Computed values

r²SCAN+rVV10 predicts that C8H14N4O [P-1] has a nearest neighbours (H–N) of 1.02 Å, a nearest neighbours (C–H) of 1.09 Å, a nearest neighbours (C–O) of 1.24 Å, a nearest neighbours (C–N) of 1.28 Å and a nearest neighbours (C–C) of 1.49 Å.
r2SCAN predicts that Ca2AuGa [P21/m] has an energy of formation of -0.65 eV/atom.
r2SCAN gives TaW2MnB4 [No. 25] a sizes of spin moments (with spin-orbit coupling, Mn) of 2.66 μB and a net spin moment (with spin-orbit coupling) of 2.76 μB per formula unit.
r²SCAN+rVV10 predicts that vanadium diselenide [No. 12] has a field gradient Vzz (V) of -2.83 ×10²¹ V/m², a field gradient's asymmetry (V) of 0.22, a quadrupole coupling size (V) of 3.56 MHz, a highest NQR line (V) of 0.759 MHz, a field gradient Vzz (Se) of -10.3 ×10²¹ V/m² and a field gradient's asymmetry (Se) of 0.13.
r2SCAN gives TiPd6Al5 [No. 71] a width of hyperbolic range of 0.00 eV and a mean interband ε2 from 800 to 2500 nm of 44.
r²SCAN+U gives Bi2V3(PO4)6 [No. 1] an elastic constant (C11) of 102 GPa, an elastic constant (C12) of 36.4 GPa, an elastic constant (C13) of 61.2 GPa, an elastic constant (C22) of 105 GPa, an elastic constant (C23) of 56.3 GPa and an elastic constant (C33) of 109 GPa.
r²SCAN+rVV10 gives ordered BaTe0.25Se0.75 [No. 47] a mean electron mass of 0.42 m_e.
r²SCAN+rVV10 predicts that KNa5I6 [C2/m] has an energy of formation of -1.50 eV/atom.
r2SCAN gives PrScGe [I4/mmm] a mean interband ε2 from 800 to 2500 nm of 16.
r2SCAN gives Ni3Sn-type UPt3 an absorption of a small sphere in water (400 to 700 nm) of 9.5 μm²/μm³ and an absorption of a small sphere in water (700 to 1350 nm) of 4.5 μm²/μm³.
r²SCAN+rVV10 predicts that Sc2SbTe [No. 166] has an interband ε2 (0.5 eV) of 7.7, an interband ε2 (0.75 eV) of 3.3, an interband ε2 (1 eV) of 4.4, an interband ε2 (1.25 eV) of 6.5, an interband ε2 (1.5 eV) of 7.4 and an interband ε2 (2 eV) of 8.3.
r2SCAN predicts that Hf5Co2Ir [No. 140] has a mean interband ε2 from 800 to 2500 nm of 44.